DFT results

Formula & Theory & Remark & ΔE for dissociative chemisorption from the free gas [eV] \\
\hline
single NO molecule + free-standing graphene with a 6-atom, single-hexagon pore & rev-vdW-DF2 on r²SCAN+rVV10 geometries & r2SCAN+rVV10 missed its lab check on the few such cases measured; one such state, which may not be the lowest & -8.50 \\